Simulation summary

YGaI4 (C2/m) by optB86b-vdW -> calculated bandgap energy 1.2 eV